First-principles data

Within DFT (PBEsol), neutral Ti_W in orthorhombic TiWB2 [Pmc21, No. 26] (32-atom supercell, referenced to the pure elements) is found to have an E_form of -0.63 eV.